Task: estimate the ωB97X-D3(BJ) result for gaseous TaO2Cl (name: chlorodioxotantalum).
Answer: zero-point vibrational energy (ZPVE) 0.189 eV

Task: estimate the ωB97X-D3(BJ) result for gaseous (CH2SiCl2)2⁺ (doublet, cation of: 1,1,3,3-tetrachloro-1,3-disilacyclobutane).
Answer: Hirshfeld partial charge on each chlorine atom 0.03 e, Hirshfeld partial charge on each silicon atom 0.43 e, least positive Hirshfeld (stockholder) charge carried by any one CH$_2$ group -0.07 e, most positive stockholder (Hirshfeld) charge on a single CH$_2$ moiety 0.09 e, spin population (Hirshfeld) of each chlorine atom 0.06 and spin population (Hirshfeld) of each silicon atom 0.09

Q: What does r²SCAN+rVV10 give for layered hexagonal (held flat) AlN with Mg on 8.33% of the cation sites and Ti on 8.33% of the cation sites (stress-free, one quasi-random Al40Mg4Ti4N48 cell)?
A: The effective coordination of Al atoms is 4.7, the average bond length of Al is 1.950 Å, the effective coordination of Mg atoms is 4.9, the average bond length of Mg is 2.067 Å, the effective coordination of Ti atoms is 4.8 and the average bond length of Ti is 1.977 Å.

Task: estimate the one-shot HSE06 on r²SCAN+rVV10 orbitals and geometries result for a polar o-phase (Pca21) HfO$_2$ (100) film with 8 layers of metal ions and vacuum on both sides (polar axis c, bare) (remark: not checked against measurements).
Answer: E$_{surf}$ (mean of both faces) 1.54 J m-2, relative energy ΔE referenced to monoclinic P21/c bulk 375.3 meV per cation and energy of the parent bulk crystal relative to the bulk monoclinic (P21/c) phase 71.9 meV per cation

Q: What does transition-state theory with Eckart tunneling on PBE0-D3(BJ)//ωB97X-D3(BJ) give for the protonolysis reaction TaBr$_5$(g) + N$_2$H$_4$(g) → Ta(NH$_2$NH)Br$_4$(g) + HBr(g) (remark: the same calculation in ωB97M-V missed its lab check on rates; overstated, as the saddle lies below the reactants)?
A: The log10(k$_∞$/cm³ molecule⁻¹ s⁻¹) at 100 °C is -11.7, the log10(k$_∞$/cm³ molecule⁻¹ s⁻¹) at 200 °C is -12.5, the log10(k$_∞$/cm³ molecule⁻¹ s⁻¹) at 300 °C is -13.0 and the log10(k$_∞$/cm³ molecule⁻¹ s⁻¹) at 400 °C is -13.4.

Q: What does r2SCAN give for an O atom (bonded to 2 In and 2 Zn; 3.46 Å from the defect) at an O vacancy (charge 0; the missing O was bonded to 3 In; nearest metals In at 1.8 Å, In at 1.9 Å, In at 2.3 Å, Zn at 3.1 Å and Zn at 3.2 Å) in amorphous In-Zn-O with In:Zn = 1:5 (remark: such values missed their lab check; a learned potential made the glass)?
A: The ¹⁷O quadrupolar coupling constant C_Q is -2.59 MHz and the EFG asymmetry parameter η is 0.44.

Q: What does HISS give for the Ge–vacancy pair in Si (net spin 0 μB at charge 0 and 1 μB at charge -1, in a metastable form at charge -1) (remark: the spin is unsure; a lower electronic state was found; such barriers missed their lab check, and real ones can be far lower)?
A: The Marcus activation energy for electron capture by the defect in charge state 0 is 0.07 eV.

Task: estimate the RPBE//rev-vdW-DF2 result for the (1 0 0) surface plane of ScSi (space group Cmcm) (axes: 4.0 × 9.9 × 3.7 Å) (remark: not checked against measurements).
Answer: E$_{surf}$ 1.68 J m-2

Task: estimate the HSE06 on r²SCAN geometries result for an H atom (of a hydroxyl; nearest O at 0.975 and 2.14 Å; its O has Zn at 2.09 Å (which has 4 O), Zn at 2.11 Å (4 O), In at 2.26 Å (6 O)) at interstitial H (charge +1; as a hydroxyl; nearest metals Zn at 2.4 Å, In at 2.5 Å, Zn at 2.6 Å, Ga at 3.3 Å and Ga at 3.7 Å) in underdense amorphous InGaZnO$_4$ of density 4.75 g/cm³ (remark: such values missed their lab check, which had only other elements; a learned potential made the glass).
Answer: quadrupolar coupling C_Q(²H) 0.273 MHz and EFG asymmetry parameter η 0.02

Q: What does PBE0-D3(BJ)/SMD//B3LYP-D4 with no outer waters give for the aqueous conversion of [Pb(HPO4)(H2O)3] (distorted pyramidal, with the ion at the apex, singlet, ligand bound by 1 phosphoryl O, protonated at phosphoryl O) to [Pb(HPO4)(H2O)4] (square pyramidal, singlet, ligand bound by 1 phosphoryl O, protonated at phosphoryl O) (balanced by liquid water; ligand, in any protonation state: phosphate) (remark: not checked against measurements)?
A: The standard Gibbs energy change (ΔG°, 25 °C) is 11.7 kJ/mol.

Q: What does r²SCAN+rVV10 give for Sn_3 cluster on the clean AlN(10$\bar{1}$0) surface (lowest heaped or upright form)?
A: The shortest Sn-Sn internuclear distance in the cluster is 2.66 Å, the minimum distance to surface N atoms is 2.17 Å, the net Bader charge of the cluster is -0.12 e, the Hirshfeld-partitioned net spin moment on the supported cluster is 0.0 μ_B and the metal–support adhesion energy of the whole cluster, with the free cluster held in its adsorbed shape (positive if bound) is 3.29 eV.

Q: What does rev-vdW-DF2 give for As substituting for one Co atom at a depth of 0.9 Å in Co/Si-terminated CoSi(100) (As relaxes off the site) (remark: this method missed its lab check on pure metals)?
A: The segregation energy E$_{seg}$ with respect to the same type of site at a depth of 4.3 Å (negative if this site is favoured) is -4.08 eV.